Calculated properties

La12In3Ga [P4/mmm, No. 123], hafnium atom occupying a lanthanum lattice site (HfLa) (site 3 of 5), 1 in 24 | r2SCAN | N(E) within ~0.4 eV of EF 1.106 states/eV per atom
Sc4BiSe2 [P21/m, No. 11], neutral missing bismuth atom (VBi), 28-atom cell | PBEsol | N(E) within ~0.4 eV of EF 0.758 states/eV per atom
Mg3PtPd2Zn3 [P-62m], neutral O interstitial, 27-atom cell | rMS-RPBEl | N(E) within ~0.4 eV of EF 0.297 states/eV per atom
Zr2PdSb3 [P-4m2, No. 115], titanium atom occupying a zirconium lattice site (TiZr), 12.5% Ti | TM | N(E) within ~0.4 eV of EF 0.558 states/eV per atom
NbTi3O8 [Pmm2, No. 25], nitrogen atom occupying an oxygen lattice site (NO) (site 2 of 6), 1 in 16 | HSE12s | N(E) within ~0.4 eV of EF 0.111 states/eV per atom
YSc3Pt4Ag4 [Cm, No. 8] | HSE12+SOC | N(E) within ~0.4 eV of EF 0.372 states/eV per atom
Sc3RhGa3Si2 [P31m, No. 157] | r²SCAN+D3(BJ)-ATM | N(E) within ~0.4 eV of EF 0.304 states/eV per atom
ScAg8Zn4 [C2/m, No. 12], neutral missing silver atom (VAg) (12-fold site), 26-atom cell | TM | N(E) within ~0.4 eV of EF 0.436 states/eV per atom
YAu6Al [C2/m, No. 12], neutral missing yttrium atom (VY), 32-atom cell | HSE12 | N(E) within ~0.4 eV of EF 0.251 states/eV per atom
LaRhPdSbAs [P4/nmm, No. 129], neutral carbon interstitial (C_{i}), 30-atom cell | r2SCAN | N(E) within ~0.4 eV of EF 0.422 states/eV per atom
MnRh3Ga2 [P2/m, No. 10] | r2SCAN | N(E) within ~0.4 eV of EF 0.276 states/eV per atom | spin polarisation of the electronic states near the Fermi level 26.37 % | largest atomic spin magnetic moment 4.041 μB
Ti2Sn [P63/mmc, No. 194], palladium atom occupying a tin lattice site (PdSn), 16.7% Pd | HSE12 | N(E) within ~0.4 eV of EF 0.544 states/eV per atom
AuSn3Te4 [R3m, No. 160] | PBEsol | N(E) within ~0.4 eV of EF 0.419 states/eV per atom
Ti2Ni [Fd-3m, No. 227], molybdenum atom occupying a titanium lattice site (MoTi) (6-fold site), 1 in 16 | r2SCAN | N(E) within ~0.4 eV of EF 1.274 states/eV per atom
TiMoSe4 [Cm] | HSE06+D3(BJ) | N(E) within ~0.4 eV of EF 0.365 states/eV per atom
Hf3NbTi2C6 [C2/m, No. 12] | HSE06 | N(E) within ~0.4 eV of EF 0.141 states/eV per atom